At the r2SCAN level, the (001) surface of BaRu2Ge2 [I4/mmm] shows an E_surf of 0.84 J/m2. At the r2SCAN level, B4BaRu4Th(111) surface [F222] shows an E_surf of 1.36 J/m2. According to PBE, La2Sb(101) surface [I4/mmm] has an E_surf of 0.86 J/m2. According to r2SCAN+rVV10, cubic barium zirconate(100) surface has an E_surf of 1.36 J/m2. At the r2SCAN level, the (100) surface of SrBeO2 [I-42d] shows an E_surf of 0.32 J/m2. At the r2SCAN+rVV10 level, the (111) surface plane of Li3P (lithium phosphide) [Fm-3m] (same facet, different termination) (remark: may be polar) shows an E_surf of 1.14 J/m2. According to r2SCAN, L21 Rh2SnZr(331) surface has an E_surf of 1.46 J/m2. At the r2SCAN+rVV10 level, Mo2N3Sr(11-21) surface [P-6m2] shows an E_surf of 1.13 J/m2. At the r2SCAN level, Al3IrO6(0001) surface [R3] (same facet, different termination) (remark: may be polar) shows an E_surf of 1.81 J/m2. According to r2SCAN, Cu2LiP2Sm(0001) surface [P-3m1] (same facet, different termination) has an E_surf of 0.81 J/m2. According to r2SCAN, AcAlSi(100) surface [Imma] has an E_surf of 0.98 J/m2. According to r2SCAN+rVV10, the (10-12) surface of SrAuBi [P63mc] has an E_surf of 0.66 J/m2. At the r2SCAN level, ilmenite magnesium titanate(0001) surface shows an E_surf of 1.21 J/m2. At the r2SCAN level, Bi4K3Te8(01-12) surface [R-3m] shows an E_surf of 0.17 J/m2. According to r2SCAN, AuHf2(001) surface [I4/mmm] has an E_surf of 1.60 J/m2. According to r2SCAN+rVV10, PbFCl-type lanthanum fluoride selenide(111) surface has an E_surf of 0.81 J/m2.